DFT results

According to r²SCAN, La5Si3P [P63/mcm] has an electrons per atom (filled shells, La 5d) of 2.0, an electrons per atom (filled shells, La 4f) of 0.2, a band centre from the Fermi level (filled shells, La 4f) of -1.21 eV, an electrons per atom (filled shells, Si 3p) of 3.1, a band centre from the Fermi level (filled shells, Si 3p) of -1.28 eV and an electrons per atom (filled shells, P 3p) of 3.7.

According to r²SCAN, Sc6CSb2 [Fm-3m] has an electrons per atom (filled shells, Sc 3d) of 1.9, a band centre from the Fermi level (filled shells, Sc 3d) of -1.95 eV, an electrons per atom (filled shells, C 2p) of 3.5, a band centre from the Fermi level (filled shells, C 2p) of -3.17 eV, an electrons per atom (filled shells, Sb 5s) of 1.6 and a band centre from the Fermi level (filled shells, Sb 5s) of -10.45 eV.

According to r²SCAN, the 155Gd Mössbauer spectrum of Cu2Gd2O2TeSe [P4mm] has a mean isomer shift against a source in SmPd3 of 0.54 mm/s.

According to r²SCAN, Ta2LaSrO3N3 [P1] has an energy above hull of 44 meV/atom, a cohesive energy of 6.87 eV/atom, a density of 8.52 g/cm³ and a formation energy with spin-orbit coupling of -2.417 eV/atom.